Calculations on CuFeVO5 (Pnma) with r²SCAN (remark: not an altermagnet) yield a current spin polarization P (maximized over direction) of 0.00 %, a maximal altermagnetic spin-splitting energy of 0.00 eV and an average altermagnetic spin splitting of 0.000 eV.
Calculations on Ba5Ru2O10 (P63/mmc) with r²SCAN (remark: not an altermagnet) yield a current spin polarization P (maximized over direction) of 0.00 %, a maximal altermagnetic spin-splitting energy of 0.00 eV and an average altermagnetic spin splitting of 0.000 eV.
With r2SCAN+U, we obtain for MnTiO3F (Cc) (remark: not an altermagnet) a current spin polarization P (maximized over direction) of 0.00 %, a maximal altermagnetic spin-splitting energy of 0.00 eV and an average altermagnetic spin splitting of 0.000 eV.
With r2SCAN+U, we obtain for Mn(SO4)F (C2/c) (remark: not an altermagnet) a current spin polarization P (maximized over direction) of 0.00 %, a maximal altermagnetic spin-splitting energy of 0.00 eV and an average altermagnetic spin splitting of 0.000 eV.
Calculations on Ni2PtO4 (P4122) with r2SCAN+U (remark: not an altermagnet) yield a current spin polarization P (maximized over direction) of 0.00 %, a maximal altermagnetic spin-splitting energy of 0.00 eV and an average altermagnetic spin splitting of 0.000 eV.
Calculations on FeAl2Br8 (C2/m) with r2SCAN+U+rVV10 yield a current spin polarization P (maximized over direction) of 0.00 %, a maximal altermagnetic spin-splitting energy of 0.00 eV and an average altermagnetic spin splitting of 0.000 eV.
With r²SCAN, we obtain for Tb3Fe2Si3 (Cmcm) a current spin polarization P (maximized over direction) of 0.00 %, a maximal altermagnetic spin-splitting energy of 0.00 eV, an average altermagnetic spin splitting of 0.000 eV and an altermagnetic (AM) stabilisation energy ΔE = min(E_non-AM) − min(EAM) of -60.1 meV per magnetic atom.
Calculations on TbFe2SiC (Cmcm) with r²SCAN yield a current spin polarization P (maximized over direction) of 0.00 %, a maximal altermagnetic spin-splitting energy of 0.00 eV, an average altermagnetic spin splitting of 0.000 eV and an altermagnetic (AM) stabilisation energy ΔE = min(E_non-AM) − min(EAM) of -121.8 meV per magnetic atom.
Calculations on MnSe (P63mc) with r²SCAN (remark: not an altermagnet) yield a current spin polarization P (maximized over direction) of 0.00 %, a maximal altermagnetic spin-splitting energy of 0.00 eV and an average altermagnetic spin splitting of 0.000 eV.
With r2SCAN+U, we obtain for AlV2O4 (C2/m) (remark: not an altermagnet) a current spin polarization P (maximized over direction) of 0.00 %, a maximal altermagnetic spin-splitting energy of 0.00 eV and an average altermagnetic spin splitting of 0.000 eV.
With r²SCAN, we obtain for manganese molybdate (MnMoO4) (Pnma) (remark: not an altermagnet) a current spin polarization P (maximized over direction) of 0.00 %, a maximal altermagnetic spin-splitting energy of 0.00 eV and an average altermagnetic spin splitting of 0.000 eV.
With r²SCAN, we obtain for LiMn2SbN (P4/mmm) a current spin polarization P (maximized over direction) of 16 %, a maximal altermagnetic spin-splitting energy of 2.36 eV, an average altermagnetic spin splitting of 0.591 eV and an altermagnetic (AM) stabilisation energy ΔE = min(E_non-AM) − min(EAM) of 45.1 meV per magnetic atom.
With r²SCAN, we obtain for Mn2NiPdCu4 (P4/mmm) a current spin polarization P (maximized over direction) of 33 %, a maximal altermagnetic spin-splitting energy of 0.65 eV, an average altermagnetic spin splitting of 0.078 eV and an altermagnetic (AM) stabilisation energy ΔE = min(E_non-AM) − min(EAM) of 12.0 meV per magnetic atom.
Calculations on LaCoC (P21/c) with r²SCAN (remark: not an altermagnet) yield a current spin polarization P (maximized over direction) of 0.00 %, a maximal altermagnetic spin-splitting energy of 0.00 eV and an average altermagnetic spin splitting of 0.000 eV.
Calculations on Cu2SiO4 (I41/a) with r²SCAN yield a current spin polarization P (maximized over direction) of 0.00 %, a maximal altermagnetic spin-splitting energy of 0.00 eV, an average altermagnetic spin splitting of 0.000 eV and an altermagnetic (AM) stabilisation energy ΔE = min(E_non-AM) − min(EAM) of -4.1 meV per magnetic atom.
Calculations on trititanium pentoxide (Ti3O5) (P-1) with r2SCAN+U (remark: not an altermagnet) yield a current spin polarization P (maximized over direction) of 0.00 %, a maximal altermagnetic spin-splitting energy of 0.00 eV and an average altermagnetic spin splitting of 0.000 eV.
With r2SCAN+U, we obtain for orthorhombic perovskite CeMnO3 (remark: not an altermagnet) a current spin polarization P (maximized over direction) of 0.00 %, a maximal altermagnetic spin-splitting energy of 0.00 eV and an average altermagnetic spin splitting of 0.000 eV.
Calculations on YFeSiO5 (C2/c) with r²SCAN (remark: not an altermagnet) yield a current spin polarization P (maximized over direction) of 0.00 %, a maximal altermagnetic spin-splitting energy of 0.00 eV and an average altermagnetic spin splitting of 0.000 eV.
Calculations on InReO4 (I41md) with r²SCAN (remark: not an altermagnet) yield a current spin polarization P (maximized over direction) of 0.00 %, a maximal altermagnetic spin-splitting energy of 0.00 eV and an average altermagnetic spin splitting of 0.000 eV.
With r²SCAN, we obtain for FeO2 (I-42d) a current spin polarization P (maximized over direction) of 0.00 %, a maximal altermagnetic spin-splitting energy of 0.10 eV and an altermagnetic (AM) stabilisation energy ΔE = min(E_non-AM) − min(EAM) of 92.8 meV per magnetic atom.
With r²SCAN, we obtain for Tb2Er2Fe2NiCuC4 (P-4m2) (remark: not an altermagnet) a current spin polarization P (maximized over direction) of 0.00 %, a maximal altermagnetic spin-splitting energy of 0.00 eV and an average altermagnetic spin splitting of 0.000 eV.
With r2SCAN+U, we obtain for HfMoO4 (C2/m) (remark: not an altermagnet) a current spin polarization P (maximized over direction) of 0.00 %, a maximal altermagnetic spin-splitting energy of 0.00 eV and an average altermagnetic spin splitting of 0.000 eV.
With r²SCAN, we obtain for Co2PdAl4 (I4/mmm) a current spin polarization P (maximized over direction) of 21 %, a maximal altermagnetic spin-splitting energy of 0.66 eV, an average altermagnetic spin splitting of 0.119 eV and an altermagnetic (AM) stabilisation energy ΔE = min(E_non-AM) − min(EAM) of 4.9 meV per magnetic atom.
With r²SCAN, we obtain for HoFeC2 (Amm2) a current spin polarization P (maximized over direction) of 0.00 %, a maximal altermagnetic spin-splitting energy of 0.00 eV and an average altermagnetic spin splitting of 0.000 eV.
With r²SCAN, we obtain for ZrTcO4 (P2/c) (remark: not an altermagnet) a current spin polarization P (maximized over direction) of 0.00 %, a maximal altermagnetic spin-splitting energy of 0.00 eV and an average altermagnetic spin splitting of 0.000 eV.
With r2SCAN+U, we obtain for LaMo2O6 (C2/m) (remark: not an altermagnet) a current spin polarization P (maximized over direction) of 0.00 %, a maximal altermagnetic spin-splitting energy of 0.00 eV and an average altermagnetic spin splitting of 0.000 eV.
With r²SCAN, we obtain for paramelaconite (Cu4O3) a current spin polarization P (maximized over direction) of 0.00 %, a maximal altermagnetic spin-splitting energy of 0.00 eV, an average altermagnetic spin splitting of 0.000 eV and an altermagnetic (AM) stabilisation energy ΔE = min(E_non-AM) − min(EAM) of -8.8 meV per magnetic atom.
Calculations on YCrS3 (Pnma) with r²SCAN yield a current spin polarization P (maximized over direction) of 0.00 %, a maximal altermagnetic spin-splitting energy of 0.00 eV, an average altermagnetic spin splitting of 0.000 eV and an altermagnetic (AM) stabilisation energy ΔE = min(E_non-AM) − min(EAM) of -1.6 meV per magnetic atom.
With r²SCAN, we obtain for pyrochlore yttrium ruthenate (remark: not an altermagnet, but too close in energy to one to be ranked) a current spin polarization P (maximized over direction) of 0.00 %, a maximal altermagnetic spin-splitting energy of 0.00 eV and an average altermagnetic spin splitting of 0.000 eV.
With r²SCAN, we obtain for Y4MnFe3O12 (P21/c) (remark: not an altermagnet) a current spin polarization P (maximized over direction) of 0.00 %, a maximal altermagnetic spin-splitting energy of 0.00 eV and an average altermagnetic spin splitting of 0.000 eV.
Calculations on Mn2O(PO4) (P21/c) with r2SCAN+U yield a current spin polarization P (maximized over direction) of 0.00 %, a maximal altermagnetic spin-splitting energy of 0.00 eV, an average altermagnetic spin splitting of 0.000 eV and an altermagnetic (AM) stabilisation energy ΔE = min(E_non-AM) − min(EAM) of -4.7 meV per magnetic atom.
Calculations on CoTeO4 (P21/c) with r²SCAN yield a current spin polarization P (maximized over direction) of 0.00 %, a maximal altermagnetic spin-splitting energy of 0.00 eV, an average altermagnetic spin splitting of 0.000 eV and an altermagnetic (AM) stabilisation energy ΔE = min(E_non-AM) − min(EAM) of -9.2 meV per magnetic atom.